bare AlN(10-10), surface Al atom (bonded to 4 N, and to Zr of the adsorbate; 1.0 Å below the adsorbate-free surface's top heavy atom) beside reacted ZrCp(NMe2)3 (split into C9H17N2Zr (on Al and N) and C2H6N (on Al)), coverage 0.59 per nm²
functional: r2SCAN ΔSCF on r2SCAN+rVV10 geometries
remark: its lab check passed, but had no case like this; other products may be lower
core-level Al 2p3/2 binding-energy shift (relative to the substrate's own line): 0.19 eV
initial-state part of the Al 2p3/2 shift (relative to the substrate's own line): 0.27 eV
final-state (screening) part of the Al 2p3/2 shift (relative to the substrate's own line): -0.08 eV

hydroxylated α-Al2O3(0001), with 15.3 bridging OH per nm², surface Al atom (bonded to 6 O, and to Al of the adsorbate; 3.1 Å below the adsorbate-free surface's top heavy atom) beside the adsorbed product of the step O-H* + (O)2AlEt* → (O)3Al* + C2H6 (earlier: AlEt3 monomer binds at O-H and loses Et as C2H6, then the grafted group loses Et as C2H6 to another O-H), coverage 0.73 per nm²
functional: r2SCAN ΔSCF on r2SCAN+rVV10 geometries
remark: its lab check passed, but had no case like this; the product may have lower forms
core-level Al 2p3/2 binding-energy shift (relative to the substrate's own line): 0.12 eV
initial-state part of the Al 2p3/2 shift (relative to the substrate's own line): 0.16 eV
final-state (screening) part of the Al 2p3/2 shift (relative to the substrate's own line): -0.04 eV